crystal, method, remark, E_m(F_i) along [1-100] [eV], E_m(F_i) along [22-4-3] [eV]
grain-boundary diffusion of F along the (11-24)[1-100] symmetric tilt boundary of hcp Ru, r2SCAN meta-GGA, this method missed its lab check, 1.25, 1.26